At the PBEsol level, LaZrN2 (R-3m, No. 166) (biaxially strained by +0.75% in the (0001) plane) shows a density of states within about 0.2 eV of the Fermi level of 0.266 states/eV per atom, a mean Fermi velocity of 7.466 10⁵ m/s, an energy relative to the unstrained cell of 1.537 meV/atom and a mean in-plane stress, positive in tension of 2.349 GPa.
At the r²SCAN level, MgIr2Sn2 (P-3m1) shows a density of states within about 0.2 eV of the Fermi level of 0.376 states/eV per atom, a shear modulus (Hill average) of 58.71 GPa, a Young's modulus (Hill average) of 154.6 GPa, an elastic constant C11 of 202.5 GPa, an elastic constant C12 of 98.33 GPa and an elastic constant C13 of 95.53 GPa.
At the HLE17 level, W2PdPtNi2 (P4mm, No. 99) shows a density of states within about 0.2 eV of the Fermi level of 0.787 states/eV per atom.
According to r²SCAN, Nb6MoRu (I4/mmm, No. 139) (shear strain of +3.6% between the [110] and [001] directions) has a density of states within about 0.2 eV of the Fermi level of 0.628 states/eV per atom, an energy relative to the unstrained cell of 4.408 meV/atom and a shear stress of 2.507 GPa.
According to optB88-vdW, MoCu (Pmma, No. 51) has a density of states within about 0.2 eV of the Fermi level of 0.732 states/eV per atom and a mean Fermi velocity of 3.858 10⁵ m/s.
According to vdW-DF3-opt2, SrMg2Hg6 (Immm) has a density of states within about 0.2 eV of the Fermi level of 0.358 states/eV per atom.
At the LDA level, CaFe2C2 (I4/mmm, No. 139) (pressurized to 2 GPa) shows a density of states within about 0.2 eV of the Fermi level of 0.531 states/eV per atom.
At the PBEsol level, IrGe (F-43m) shows a density of states within about 0.2 eV of the Fermi level of 0.413 states/eV per atom, a mean Fermi velocity of 7.970 10⁵ m/s, a shear modulus (Hill average) of 9.41 GPa, a Young's modulus (Hill average) of 27.62 GPa, an energy relative to the Pnma structure of 605.1 meV/atom and a Poisson's ratio (Hill average) of 0.467.